Calculated properties

1. Ga₂PdPtSc₂ (P6̄m2, #187): SevenNet-l3i5 (machine-learned potential) bulk modulus 117 GPa
2. TiPbO₃ (P2₁/m, #11): DFT-r2SCAN bulk modulus 54 GPa [experiment: TiPbO3 (tetragonal perovskite, P4mm): bulk modulus 88 GPa (single crystal, Brillouin light scattering)]
3. CoGe₂ (P4₂/mnm, #136): DFT-PBEsol bulk modulus 123 GPa
4. NaYBaTe₃ (Cmcm, #63), cell parameters taken from BaYAgTe₃: DFT-PBEsol bulk modulus 43 GPa
5. ordered Sn₀.₂Ge₀.₈Se₀.₄Te₀.₆ (R3m, #160): PET-MAD-S 1.6 (machine-learned potential) (remark: doubtful: it relaxed to a cell whose proportions differ from the given one's by over 8%) bulk modulus 29 GPa
6. Hg₄Ca₂Ba (Immm, #71): SevenNet-l3i5 (machine-learned potential) bulk modulus 29 GPa
7. Ga₅PdLa₃ (P6̄2m, #189): PET-OMat-S (machine-learned potential) bulk modulus 62 GPa
8. Cu₃V (Fm3̄m, #225): DFT-PBEsol bulk modulus 183 GPa